ScNaTe2 (R3m) / PET-OMAD-S+D3(BJ) (machine-learned potential) (remark: without LO-TO splitting) / highest zone-center phonon 262 cm⁻¹
HfSn4S10 (C2/m) / r²SCAN+rVV10+SOC (remark: doubtful: it includes the strain energy of another functional's geometry) / formation energy -0.83 eV per atom
Hg3Zn4Se7 (R3) / PBEsol (remark: without LO-TO splitting) / highest zone-center phonon 214 cm⁻¹
ScYN2 (P4mm) / HSE06 / formation energy -1.89 eV per atom
CdZn2Se3 (P3m1) / QSGW / calculated smallest direct gap 2.452 eV
Ca2Pt2Sn (Immm) / PET-MAD-S 1.6 (machine-learned potential) (remark: without LO-TO splitting) / highest zone-center phonon 204 cm⁻¹
Ti4Pt4In2BiSb (I-4) / HSE06 / calculated smallest direct gap 1.222 eV
TaW5 (Cmmm), at 6 GPa / PBEsol / volume 15.6 Å³ per atom
AlNiCu (P4mm) / BEEF-vdW / volume 12.5 Å³ per atom
BSeCl (Amm2), +2% strain along [010], no Poisson relaxation / rVV10 / energy relative to the unstrained cell 0.517 meV/atom / uniaxial stress, positive in tension 0.334 GPa
MgVO3 (Cmcm) / PBEsol+DMFT / largest lasting moment of a d shell in the paramagnet 1.011 μB / largest instantaneous moment of a d shell 1.585 μB
GeSi3 (P-4m2), +0.75% biaxial strain in the (001) plane / r2SCAN / strain normal to the (001) plane -0.537 %
ZrPtGeSi (Pmn21) / PBEsol / formation energy -0.69 eV per atom
Ga3Al2N2Sb3 (R3m) / PBEsol / formation energy 0.15 eV per atom
CsCa4As3 (P4/mmm) / r2SCAN / electron effective mass 0.46 electron masses
NbNiIrPt (Pmmm) / PBEsol / transverse speed of sound in a polycrystal 2.954 km/s / elastic Debye temperature 406.3 K